crystal, space group, case, method, energy relative to the unstrained structure [meV per atom], mean biaxial stress (tension positive) [GPa]
alpha-Zr, P63/mmc, "+2% biaxial strain in the (0001) plane, other dimensions held", EAM (force field), 13.89, 4.962